DFT results

LiMgPtPb in F-43m, No. 216
functional: MACE-MPA-0 (machine-learned potential)
cell volume per atom: 18 Å^3/atom

Pb₆Se₅ in C2/m, No. 12
functional: MN15-L
density of electronic states g(E) within roughly 0.4 eV on either side of the Fermi level: 0.207 states/eV per atom